- body-centered cubic molybdenum, cadmium substitutional, 1 in every 32 substituted: r²SCAN (remark: doubtful) DOS near EF (about ±0.4 eV) 0.573 states/eV per atom